Calculated properties

compound, space group, case, functional, remark, phonon-limited basal-plane resistivity at room temperature [micro-ohm cm], phonon-limited electrical resistivity ρc at room temperature [micro-ohm cm], λe-ph, mean free path le of conduction electrons at room temperature [nm]
Ti3Au2Ga, "P4/mmm, No. 123", lattice parameters set to Ti3Pt2Ga values, DFT (r2SCAN), -, 17.57, 43.49, 0.491, 4.376
V2PdN, "R-3m, No. 166", -, DFT (r2SCAN), -, 22.69, 49.48, 0.794, 2.961
LaZn2Al2, "I4/mmm, No. 139", -, DFT (PBEsol), -, 11.50, 24.57, 0.261, 13.44
YAgSi, "P63mc, No. 186", lattice parameters set to YAgGe values, DFT (r2SCAN), doubtful, 38.81, 127.7, 0.105, 25.47